Simulation summary

## tetragonal Mg<sub>5</sub>Ga<sub>4</sub>Al<sub>4</sub> [I4/m]
DFT-r2SCAN results
dip position in the reflection spectrum: 630 nm
reflectance at the dip: 69 %

## monoclinic Li<sub>3</sub>YBr<sub>6</sub> [C2/c]
r2SCAN + SOC results
valence-band spin splitting: 0.00 meV
α (VB spin splitting): 0.00 eV Å
conduction band spin-splitting energy: 0.00 meV
spin-splitting strength α in the conduction band: 0.00 eV Å